With r²SCAN+SOC, we obtain for Cu2BaTe2 (space group Pnma) a spin splitting of the valence band of 0.00 meV, a spin-splitting coefficient α_VB of 0.00 eV Å, a conduction-band spin splitting of 0.00 meV and a linear spin-splitting coefficient of the conduction band of 0.00 eV Å.

With r²SCAN+SOC, we obtain for C13H10BrF3N2O2 (space group P-1) a spin splitting of the valence band of 0.00 meV, a spin-splitting coefficient α_VB of 0.00 eV Å, a conduction-band spin splitting of 0.00 meV and a linear spin-splitting coefficient of the conduction band of 0.00 eV Å.